{"compound": "SiI3OCH(CH2N(CH3)2)(CH3) adsorbed on Ni/Si-terminated NiSi(111) precovered with 10.4 O per nm²", "system": "lateral cell area: 1.54 nm²", "method": "optB88-vdW//rev-vdW-DF2", "remark": "the same calculation in rev-vdW-DF2 missed its lab check on clean surfaces; the surface itself rearranges; the layer rearranges into a lower form than its reference; an adsorbed state may be short-lived; the layer has a lower arrangement that the search missed; may include a further rebuilding of the surface", "surface binding energy of the adsorbate, E_b (negative if bound) [eV]": -2.58}
{"compound": "gaseous GeCl4(NHMe2)", "system": "name: tetrachloro(dimethylamine)germanium", "method": "binary-encounter-Bethe (BEB) theory on G0W0 levels//ωB97X-D3(BJ)", "remark": "not checked against measurements", "electron energy at which the ionization cross section peaks [eV]": 70}
{"compound": "the gas-phase addition WOF4 + HBr → W(OH)BrF4", "method": "ωB97X-D3(BJ)", "H···Br separation in the product after cleavage of this bond [Å]": 3.24, "H-Br Mayer BO (cleaved bond, product)": 0.00, "r(W–Br) for the bond formed in the product [Å]": 2.45, "Mayer bond order (MBO) of the newly formed W–Br bond in the product": 1.09, "r(H–O) for the bond formed in the product [Å]": 0.96, "Mayer bond order (MBO) of the newly formed H–O bond in the product": 0.92}
{"compound": "ferroelectric orthorhombic HfO₂", "system": "defect pair of a C substitutional on O and a Sc substitutional on Hf (CO–ScHf), charge +3, at a 3-fold site of O, C1 symmetry, local vibrational mode: the highest of 3", "method": "DFT (r2SCAN)", "remark": "its lab check passed, but had no case like this", "harmonic isotope shift ν(¹³C) − ν(¹²C) for substitution of the defect C atom [cm-1]": -32.1, "change in harmonic vibrational frequency on ¹⁸O labelling of one ¹⁶O lying 1.31 Å from the C of the defect [cm-1]": -18.9}
{"compound": "amorphous In2O3", "system": "O atom (bonded to 4 In; 2.78 Å from the defect) at an O vacancy with one H 2.6 Å away (charge -1; as H on metal; the missing O was bonded to 4 In; the metals nearest to the vacant site are In at 1.8 Å, In at 2.1 Å, In at 2.3 Å, In at 3.0 Å and In at 3.9 Å)", "method": "HSE06 on r2SCAN geometries", "remark": "such values missed their lab check; a learned potential made the glass; it may ionize in a larger cell; metals trap two of the electrons, and in HSE06 such forms are almost never as stable as charge +1", "¹⁷O quadrupole coupling constant (C_Q) [MHz]": 3.35}
{"compound": "a-GaZnO (Ga:Zn = 5:1)", "system": "hydroxyl's O at interstitial H (charge -1; with two electrons trapped on metals)", "method": "HSE06 ΔSCF on r2SCAN geometries", "remark": "a learned potential made the glass; without the cell's charged background, about 0.2 eV higher per unit of positive charge; some sites may ionize in a larger cell; some sites aren't minima in HSE06; most sites include a lasting rearrangement of the glass", "mean O 1s binding energy of 36 sites minus that of all O atoms in the defect-free film [eV]": 0.78, "O 1s core-level binding energy shift relative to the O average in the defect-free film (minimum over 36 sites) [eV]": -0.17, "O 1s chemical shift with respect to the average O 1s binding energy in the defect-free film, highest of 36 sites [eV]": 1.72, "average O 1s chemical shift for oxygen bonded to 2 Ga (20 sites, relative to the mean oxygen binding energy in the defect-free film) [eV]": 0.84, "ΔE_B(O 1s) averaged over the 6 sites with a first coordination shell of 2 Ga and 1 Zn, measured from the mean O value in the film without defects [eV]": 0.65, "ΔE_B(O 1s) averaged over the 7 sites with a first coordination shell of 1 Ga and 1 Zn, measured from the mean O value in the film without defects [eV]": 0.53}
{"compound": "protolysis of Co(acac)2 by HI in the gas phase, giving Co(acac)I and Hacac", "system": "Hacac: acetylacetone (enol), acac: acetylacetonate", "method": "ωB97X-D3(BJ)", "ΔS‡ at 298 K and 1 bar, quartet path, relative to separated reactants [J/(mol K)]": -142.0, "zero-point part of the activation enthalpy, quartet route, from infinitely separated reactants [kJ/mol]": 7.7}
{"compound": "a-GaZnO (Ga:Zn = 1:1)", "system": "Ga atom (neighbours O at 1.79, 1.83, 1.89 and 1.99 Å; nearest metal Zn at 2.76 Å; 2.69 Å from the defect) at an O vacancy (charge +2; the missing O was bonded to 2 Ga and 1 Zn; nearest metals Ga at 1.8 Å, Zn at 2.5 Å, Ga at 2.6 Å, Ga at 2.7 Å and Ga at 3.4 Å)", "method": "LAK ΔSCF on r2SCAN geometries", "remark": "not checked against measurements; a learned potential made the glass; includes a lasting rearrangement of the glass; without the cell's charged background, about 0.2 eV higher per unit of positive charge", "Ga 2p core-level binding energy shift relative to the Ga average in the defect-free film [eV]": 0.99}
{"compound": "amorphous In-Ga-Zn oxide (In:Ga:Zn = 3:1:1)", "system": "O atom (bonded to 2 In and 1 Zn at 1.89 to 2.12 Å), defect-free, quenched sample 5", "method": "LAK on r2SCAN geometries", "remark": "such values missed their lab check; a learned potential made the glass; the sign means little, as η is near 1", "¹⁷O quadrupole coupling constant (C_Q) [MHz]": -4.81}
{"compound": "Ti", "space_group": "P63/mmc", "system": "free-standing 1.39 nm thick (0001) film, 6 atomic layers, 300 K, current along [1-100]", "method": "RPBE on rescaled r2SCAN geometries", "remark": "not checked against measurements; functionals differ widely on its moments", "ballistic conductance per width G/W at -0.2 eV relative to the Fermi level [G₀/nm]": 10.6, "ballistic conductance per width G/W at -0.1 eV relative to the Fermi level [G₀/nm]": 9.93, "ballistic conductance per width G/W at +0.1 eV relative to the Fermi level [G₀/nm]": 13.7, "ballistic conductance per width G/W at +0.2 eV relative to the Fermi level [G₀/nm]": 17.7}
{"compound": "lone strontium adatom on suspended monolayer 1H-MoSe₂ with one Mo and three of its coordinating Se atoms missing, cut from the upper surface", "system": "adsorption from the upper side, relaxed", "method": "r2SCAN+rVV10", "remark": "this method missed its lab check", "z − z_mid, with z_mid the mid-plane of the sheet [Å]": 2.64}
{"compound": "gas-phase ligand exchange MoCp2Cl2 + AlH3 → MoHCpCl2 + AlH2Cp", "method": "transition-state theory with Eckart tunneling on PBE0-D3(BJ)//ωB97X-D3(BJ)", "remark": "not checked against measurements; a lower saddle may exist; needs a change of spin, so may be far slower; another path, which needs no crossing of spins, may set the rate", "log10(k_∞/cm³ molecule⁻¹ s⁻¹) at 100 °C on the triplet surface": -14.1, "log10(k_∞/cm³ molecule⁻¹ s⁻¹) at 200 °C on the triplet surface": -14.0, "log10(k_∞/cm³ molecule⁻¹ s⁻¹) at 300 °C on the triplet surface": -13.9, "log10(k_∞/cm³ molecule⁻¹ s⁻¹) at 400 °C on the triplet surface": -13.8}